First-principles data

When a free-standing (110) nanofilm (thickness 0.99 nm) of copper dialuminide (space group I4/mcm) (9 atomic planes, both surfaces truncated at the Al plane 1.35 Å above the next Al plane, ordered array of 4.9 O adatoms per nm² on the upper surface) is calculated with PBEsol on rescaled r2SCAN geometries (remark: not checked against measurements), the adsorption energy per O atom relative to ½ O2 (negative = bound, no ZPE) is -4.01 eV. We ran r2SCAN on an O atom (bonded to 2 In and 2 Zn; 3.24 Å from the defect) at interstitial H (charge +1; as a hydroxyl; nearest metals Zn at 2.3 Å, Ga at 2.4 Å, In at 2.5 Å, In at 2.8 Å and Zn at 3.0 Å) in a-InGaZnO4 obtained at a quenching rate of 3 K ps⁻¹ (remark: such values missed their lab check; a learned potential made the glass; includes a lasting rearrangement of the glass; the sign means little, as η is near 1) and found that its ¹⁷O quadrupole coupling C_Q (eQV_zz/h) is -2.11 MHz and its electric field gradient asymmetry parameter is 0.95. When a Si vacancy near the interface of SiO2 on the polar faces of 4H-SiC (6.4 Å into the 4H-SiC from interface 2, the C face, (000-1), of 4H-SiC against SiO2, at a site bonded to 4 C) is calculated with HSE06 (remark: one site in one model; the defect moves or rebonds away from this site; this method missed its lab check; includes rebonding), the ΔQ between the relaxed geometries of charge states +1 and -1 is 9.4 amu^½ Å. We ran PBE0-D3(BJ)/SMD//B3LYP-D4 on the aqueous oxidation of the Si-H bond of Si(OSiH3)3-H (a cluster model of silicon's native oxide) by H2O2 with NH3 (multi-step oxidation pathway, 3 extra explicit waters, 1 mol L⁻¹ pre-associated etchant) (remark: this method missed its lab check) and found that its free energy of the pre-reaction complex with respect to the isolated reactants at 25 °C is 37.8 kJ/mol, its free energy of the Si–O bond-forming transition state TS1 relative to the isolated reactants at 25 °C is 64.8 kJ/mol, its Gibbs free energy of the intermediate (adduct) relative to the separated reactants at 25 °C is 37.4 kJ/mol, its Gibbs free energy change from the free reactants to the second transition state (H–O bond forms as the Si–H and O–O bonds break) at 25 °C is 75.3 kJ/mol and its relative Gibbs energy of the post-reaction complex (25 °C, separated reactants as zero) is -434.8 kJ/mol. We ran r2SCAN molecular dynamics on one impact of a neutral 25 eV Ar atom on bare Cu(111) (incident along the normal, on a line that passes 0.71 Å from Cu at the top and 1.90 Å from Cu at the top, slab at 0 K) (remark: not checked against measurements; one trajectory, not a mean) and found that its final translational energy E_f of scattered Ar is 5.26 eV, its scattered Ar energy normalized to its incident energy is 21.0 %, its polar emission angle of reflected argon, measured from the target normal is 28 deg and its Ar scattering angle on reflection (0 = undeflected) is 152 deg. When an isolated pair of neutral H and Cd atoms (lowest electronic state found) is calculated with scalar-relativistic r2SCAN, the HOMO eigenvalue at an interatomic distance of 1.2 Å is -4.11 eV, the HOMO eigenvalue at an interatomic distance of 1.3 Å is -4.24 eV, the HOMO eigenvalue at an interatomic distance of 1.4 Å is -4.37 eV and the HOMO eigenvalue at an interatomic distance of 1.5 Å is -4.50 eV. When the gas-phase reaction SiF4 + NH3 → SiF3(NH2) + HF is calculated with r2SCAN-D4//PBE0-D3(BJ) (remark: not checked against measurements; the barrier from the reactants' complex may be much higher), the Δ‡H (one step, 298 K, from separated reactants) is 92.1 kJ/mol. When the formation of MoBr2* and NH2* from Mo(NH2)Br2* on the Mo/N-terminated (001) facet of β-phase Mo2N is calculated with harmonic transition-state theory on r2SCAN+rVV10//rev-vdW-DF2 (remark: the same calculation in rev-vdW-DF2 missed its lab check on barriers), the log10 of the forward rate coefficient in s⁻¹ at 200 °C is 6.4, the log10 of the forward rate coefficient in s⁻¹ at 300 °C is 7.6, the log10 of the forward rate coefficient in s⁻¹ at 400 °C is 8.4 and the log10 of the reverse rate coefficient in s⁻¹ per surface site at 300 °C, for unit coverages of the reacting species is 8.6. When the O-Ge pair (O_{i}–Ge_{Zr}) in m-zirconia (minimum-energy configuration at every charge state) is calculated with r2SCAN (remark: not checked against measurements), the minimum principal component of the elastic dipole tensor for q = 0 (positive = expansive) is 0.1 eV, the P2 (q = 0), elastic dipole tensor eigenvalue with P1 ≤ P2 ≤ P3 (positive for expansion) is 13.6 eV and the P1 in the 0 charge state (elastic dipole principal values ordered P1 ≥ P2 ≥ P3, positive for dilatation of the crystal) is 15.2 eV. When the gas-phase ligand exchange Ta((CH3)3CN)(N(CH3)2)3 + AlH3 → TaH((CH3)3CN)(N(CH3)2)2 + AlH2(N(CH3)2) is calculated with ωB97M-V//ωB97X-D3(BJ), the κ_Eckart (highest TS, 100 °C) is 1, the κ_Eckart (highest TS, 200 °C) is 1, the κ_Eckart (highest TS, 300 °C) is 1 and the κ_Eckart (highest TS, 400 °C) is 1. When SiClI3(ads) → SiClI2(ads) + I(ads) on hexagonal MoSi2(10-11) (Si termination) is calculated with optB88-vdW//rev-vdW-DF2 (remark: not checked against measurements; the surface itself rearranges), the reaction energy with each species adsorbed separately is -1.35 eV. We ran PBEsol ΔSCF on r2SCAN+rVV10 geometries on a Cl atom (bonded to Hf, and to Ru of the surface; one of 2 alike) of intact adsorbed HfCl4 on (0001) face of ruthenium with 25% of its hcp hollows filled by oxygen in a 2×2 superstructure (areal coverage of 0.99 per square nanometer) (remark: not checked against measurements) and found that its ΔEB(Cl 2p3/2) relative to Hf-bonded Cl in HfCl4 gas with the surface's pre-adsorption work function added is -2.19 eV.